## splitting of RuCl2(CO)3* into RuCl2(CO)2* and CO* on the (0001) face of ruthenium with preadsorbed chlorine at 3.9 × 10¹⁴ cm⁻², surface cell area 1.02 nm²
rev-vdW-DF2 results
remark: this method missed its lab check on clean surfaces' barriers; the layer rearranges into a higher form than its reference, and a lower one may exist; the saddle has no imaginary mode on a rigid slab
activation barrier from the adsorbed reactant: 0.14 eV